{"formula": "NbTlOBr4", "sg": "C2, #5", "xc": "r2SCAN+rVV10", "formation enthalpy [eV/atom]": -1.42}
{"formula": "Dy3Au3As4", "sg": "I-43d", "xc": "DFT (r2SCAN)", "formation enthalpy [eV/atom]": -0.96}
{"formula": "La4PtCu3", "sg": "Pm", "xc": "DFT (r2SCAN)", "square root of the Fermi-surface average of v_F² [10⁵ m/s]": 2.94, "ω_p,a [eV]": 2.65, "plasma frequency along the b axis [eV]": 2.97, "plasma frequency along the c axis [eV]": 2.99}
{"formula": "Zn2Sr2As3", "sg": "C2/m, #12", "xc": "r2SCAN+rVV10", "D_calc [g/cm3]": 5.33, "decomposition energy (negative if stable) [meV per atom]": -2, "cohesive energy of the solid [eV/atom]": 3.31}
{"formula": "Pd7Fe (114) surface", "sg": "I4/mmm, #139", "xc": "DFT (r2SCAN)", "remark": "on (114), next to Pd", "r2SCAN E_act for CH4_ads dissociation [eV]": 0.84, "r2SCAN activation energy for CH4 dissociation from the gas phase [eV]": 0.727, "r2SCAN dissociative adsorption energy of CH4 (adjacent fragments) [eV]": 0.20, "r2SCAN transition-state energy for CH4 dissociation [eV]": 0.73}
{"formula": "CrTe7S8O32", "sg": "P1, #1", "xc": "DFT (r2SCAN)", "formation enthalpy [eV/atom]": -1.10}
{"formula": "MoNa3Cl6", "sg": "P-31c, #163", "xc": "r2SCAN+rVV10", "rigidity modulus [GPa]": 9, "Young's modulus E [GPa]": 25}
{"formula": "Ba2Pd7", "sg": "R-3m", "case": "(0001) surface", "xc": "DFT (r2SCAN)", "work function φ [eV]": 2.28}
{"formula": "Ag2BiCuO4", "sg": "P1", "xc": "hybrid DFT (HSE06)", "computed bandgap [eV]": 0.83}
{"formula": "MgZr(PO4)2·4H2O", "sg": "P-1, #2", "xc": "r2SCAN+rVV10", "D_calc [g/cm3]": 2.73, "decomposition energy (negative if stable) [meV per atom]": -10, "cohesive energy of the solid [eV/atom]": 4.87}
{"formula": "AlNaK2P2", "sg": "Ibam, #72", "xc": "r2SCAN+rVV10", "formation enthalpy [eV/atom]": -0.71}
{"formula": "Zn3FeZr4", "sg": "Im-3m, #229", "xc": "DFT (r2SCAN)", "rigidity modulus [GPa]": 45, "Young's modulus E [GPa]": 119}
{"formula": "Rh2Ca2As", "sg": "C2/c, #15", "case": "neutral Ca vacancy", "xc": "DFT (r2SCAN)", "ΔM_tot per vacancy [μ_B]": 0.00}
{"formula": "WCs2O4", "sg": "Pnma, #62", "xc": "r2SCAN+rVV10", "magnetic moment [μB/atom]": 0.00}
{"formula": "Cu3MgSc2", "sg": "P-3m1, #164", "xc": "DFT (r2SCAN)", "remark": "65% if the elements aren't told apart", "fraction of the Wulff shape covered by the predominant {hkl} family [%]": 39}
{"formula": "Sc2Ti", "sg": "I4/mmm", "case": "no spin", "xc": "DFT (r2SCAN)", "D_calc [g/cm3]": 3.43, "cohesive energy of the solid [eV/atom]": 4.11, "density of states at the Fermi level [per eV per atom]": 1.606}